Calculated properties

* Sr$_2$Rh$_4$Sn$_3$Bi (P$\bar{4}$m2): SOGGA DOS within ~0.4 eV of E$_F$ 0.610 states/eV per atom
* Sn$_5$Se$_4$ (P2$_1$/c), (010) facet, 11.4 Å thick layer: TM conduction band minimum below the vacuum level 4.16 eV
* Li$_4$Y$_3$LuPt$_4$Ge$_4$ (P$\bar{4}$3m): DFT-PBEsol E$_{form}$ -0.86 eV atom⁻¹
* In$_8$Al (I4/mmm), (100) facet, 5.1 Å thick layer: DFT-HSE06 work function Φ 4.12 eV
* Ba$_3$SrTa$_2$O$_9$ (P$\bar{3}$m1), Ni$_{\mathrm{Ta}}$ defect, 1/4 substitution: DFT-HSE06 (remark: doubtful) computed width of the largest electronic gap close to E$_F$ 2.419 eV
* Ag7Al3 (Pm), Cd substituting for Ag (site 3 of 7), 1 in 28: mBEEF (remark: doubtful: it includes the strain energy of another functional's geometry) substitution energy 0.00 eV
* MgZnSSe (R3m): DFT-r2SCAN lattice parameter a 4.008 Å, length of lattice vector c 19.59 Å, density 3.670 g/cc, average nearest-neighbor distance 2.394 Å, shortest nearest-neighbor distance 2.338 Å
* Zn$_2$HgS$_3$ (P1): DFT (LDA) (remark: doubtful) harmonic average of the effective mass of holes over crystal directions 0.769 m₀